Calculated properties

W2Al4Si (No. 12); DFT-r2SCAN; calculated density: 8.22 g cm⁻³; cohesive energy Ec: 5.19 eV per atom; DOS at EF: 0.01 per eV per atom
Ag2TaSbO6 (No. 195); r2SCAN+rVV10; calculated density: 7.43 g cm⁻³; energy above the lowest-energy combination of other phases: 87 meV atom⁻¹; cohesive energy Ec: 5.10 eV per atom